DFT results

Ba2CrNbO6 in P63/mmc, temperature: 300 by Boltzmann equation in PBEsol => PBEsol-BTE average phonon linewidth normalized by frequency at 300 K 1.57 %, ratio of off-diagonal to total phonon thermal conductivity at 300 K in a PBEsol BTE calculation 9.96 %
rhombohedral Lu4Ba3O9 in R3, temperature: 300 by Boltzmann equation in PBEsol => PBEsol-BTE average phonon linewidth normalized by frequency at 300 K 8.02 %
orthorhombic In2Ba2Se5 in Pbca, temperature: 300 by Boltzmann equation in PBEsol => PBEsol-BTE average phonon linewidth normalized by frequency at 300 K 2.22 %, ratio of off-diagonal to total phonon thermal conductivity at 300 K in a PBEsol BTE calculation 27.95 %
cubic BiLa3O6 in I213, temperature: 300 by Boltzmann equation in PBEsol => PBEsol-BTE average phonon linewidth normalized by frequency at 300 K 15.87 %
anti-K2NiF4-type Bi2Ca4O, temperature: 300 by Boltzmann equation in PBEsol => PBEsol-BTE average phonon linewidth normalized by frequency at 300 K 52.60 %
trigonal RuTiBiO6 in P312, temperature: 300 by Boltzmann equation in PBEsol => PBEsol-BTE average phonon linewidth normalized by frequency at 300 K 3.09 %, ratio of off-diagonal to total phonon thermal conductivity at 300 K in a PBEsol BTE calculation 11.50 %
orthorhombic TaCsB2O6 in Pmn21, temperature: 300 by Boltzmann equation in PBEsol => PBEsol-BTE average phonon linewidth normalized by frequency at 300 K 9.20 %
trigonal Cs2SnF6 (cesium hexafluorostannate) in P-3m1, temperature: 300 by Boltzmann equation in PBEsol => PBEsol-BTE average phonon linewidth normalized by frequency at 300 K 12.87 %
cubic HgTe (mercuric telluride) in F-43m, temperature: 300 by Boltzmann equation in PBEsol => PBEsol-BTE average phonon linewidth normalized by frequency at 300 K 3.89 %, ratio of off-diagonal to total phonon thermal conductivity at 300 K in a PBEsol BTE calculation 3.45 %
orthorhombic Pb3BaTe4 in Cmmm, temperature: 300 by Boltzmann equation in PBEsol => PBEsol-BTE average phonon linewidth normalized by frequency at 300 K 11.16 %